Task: estimate the r2SCAN+rVV10//rev-vdW-DF2 result for NHN(a) → N₂(a) + H(a) on the Ru(0001) facet (remark: the same calculation in rev-vdW-DF2 missed its lab check).
Answer: forward barrier Ea,fwd, referenced to the adsorbed reactant 0.98 eV

Q: What does r2SCAN+rVV10//rev-vdW-DF2 give for SiF₃(a) → SiF₂(a) + F(a) on the Rh(111) facet (remark: the same calculation in rev-vdW-DF2 missed its lab check; the slab's lower magnetic state isn't used)?
A: The forward barrier Ea,fwd, referenced to the adsorbed reactant is 1.32 eV.

Q: What does optB88-vdW//rev-vdW-DF2 give for CH₃NC(CH₃)(O)NCH₃* → Me-amd* + O* on the Ir(111) surface (Me-amd: N,N'-dimethylacetamidinate) (remark: the same calculation in rev-vdW-DF2 missed its lab check)?
A: The forward barrier Ea,fwd, referenced to the adsorbed reactant is 0.36 eV.

Q: What does r2SCAN+rVV10//rev-vdW-DF2 give for SiF* + * → F* + Si* on Mo(321), with * a surface site (remark: the same calculation in rev-vdW-DF2 missed its lab check)?
A: The forward barrier Ea,fwd, referenced to the adsorbed reactant is 0.52 eV.

Task: estimate the optB88-vdW//rev-vdW-DF2 result for the decomposition of adsorbed SiH₃OCH(CH₂N(CH₃)₂)(CH₃) to adsorbed 1-dimethylamino-2-propoxide and adsorbed SiH₃ on Ni(111) (dmap: 1-dimethylamino-2-propoxide) (remark: the same calculation in rev-vdW-DF2 missed its lab check; the path may rise further; it probably has a faster way to split; only an estimate, as no saddle converged; further bonds break past the saddle).
Answer: forward barrier Ea,fwd, referenced to the adsorbed reactant 0.16 eV and apparent activation barrier, referenced to the gas-phase reactant -0.77 eV

Task: estimate the optB88-vdW//rev-vdW-DF2 result for dissociation of adsorbed CH₃NH₂ into CH₃NH* and H* on Si-terminated NbSi₂(10-12) (remark: the same calculation in rev-vdW-DF2 missed its lab check; the surface itself rearranges).
Answer: forward barrier Ea,fwd, referenced to the adsorbed reactant 1.02 eV

Task: estimate the optB88-vdW//rev-vdW-DF2 result for the surface reaction SiCl₂N(C(CH₃)(NCH(CH₃)₂))(CH(CH₃)₂)(ads) → iPr-amd(ads) + SiCl₂(ads) on CoSi₂(111) with Si termination (iPr-amd: N,N'-diisopropylacetamidinate) (remark: the same calculation in rev-vdW-DF2 missed its lab check).
Answer: forward barrier Ea,fwd, referenced to the adsorbed reactant 1.05 eV

Task: estimate the RPBE//rev-vdW-DF2 result for the reaction CH3CHNC(CH3)NC(CH2)CH3* → CH3C(CH2)NC(CH3)NCCH3* + H* on Ni-terminated δ-Ni2Si(100) (axes b < a < c).
Answer: forward barrier Ea,fwd, referenced to the adsorbed reactant 0.96 eV and apparent activation barrier, referenced to the gas-phase reactant -0.02 eV

Task: estimate the RPBE//rev-vdW-DF2 result for the surface reaction Al(Me-amd)Cl(ads) → AlCl(ads) + Me-amd(ads) on Al₃Sc(111) with mixed Al/Sc termination (Me-amd: N,N'-dimethylacetamidinate) (remark: the top lies below the separated reactants or products).
Answer: forward barrier Ea,fwd, referenced to the adsorbed reactant 0.61 eV

Task: estimate the r2SCAN+rVV10//rev-vdW-DF2 result for SiBrCl₂* dissociation to SiCl₂* + Br* over the hexagonal MoSi₂(10-11) surface with Si termination (remark: the same calculation in rev-vdW-DF2 missed its lab check; the surface itself rearranges).
Answer: forward barrier Ea,fwd, referenced to the adsorbed reactant 0.06 eV

Task: estimate the optB88-vdW//rev-vdW-DF2 result for the reaction Al(Me-amd)Cl2* → AlCl2* + Me-amd* on Al/Ni-terminated NiAl(110) (Me-amd: N,N'-dimethylacetamidinate) (remark: the same calculation in rev-vdW-DF2 missed its lab check; the top lies below the separated reactants or products).
Answer: forward barrier Ea,fwd, referenced to the adsorbed reactant 0.42 eV and apparent activation barrier, referenced to the gas-phase reactant -1.24 eV

Q: What does r2SCAN+rVV10//rev-vdW-DF2 give for the surface reaction SiHBr₃(ads) → SiBr₃(ads) + H(ads) on C49-TiSi₂(021) with Si termination (lattice parameters a < c < b) (remark: the same calculation in rev-vdW-DF2 missed its lab check)?
A: The forward barrier Ea,fwd, referenced to the adsorbed reactant is 0.17 eV and the apparent activation barrier, referenced to the gas-phase reactant is -0.26 eV.